Calculated properties

VMo2 [No. 139]; DFT-r2SCAN; V/N: 14.8 Å³ per atom
(110)-oriented Pd2Al surface [No. 139], 14.5-Å-thick slab; r2SCAN-L; work function φ: 4.65 eV
CrTaC2 [P4/mmm], (110) surface, 8.6 Å film; r2SCAN+SOC; average DOS within approximately ±0.2 eV of the Fermi level: 0.423 states/eV per atom; max. atomic spin moment ms: 2.623 μ_B; max. abs. orbital moment on a single atom: 0.017 μ_B
Mg2ZnSi, (010) thin film, ~8 Å thick, indexed on the ordered crystal's axes; DFT-HSE06; average DOS within approximately ±0.2 eV of the Fermi level: 0.379 states/eV per atom
HgZn2SeTe2 [No. 1], neutral Se monovacancy (site 1 of 2), 24-atom supercell, referenced to the pure elements; vdW-DF3-opt1 (remark: doubtful: it includes the strain energy of another functional's geometry); E_f: 1.80 eV
(100)-oriented LaPdGa2Si surface [No. 44], 8.4-Å-thick slab; r2SCAN+SOC; average DOS within approximately ±0.2 eV of the Fermi level: 0.448 states/eV per atom
(110)-oriented Mg3ScNi4 surface [No. 123], 10.9-Å-thick slab; GAM (remark: doubtful: it includes the strain energy of another functional's geometry); γ_surf: 1.51 J/m^2
Fe9Ge [C2/m], (010) surface, 6.0 Å film; DFT-HSE06; calculated band gap: 0.00 eV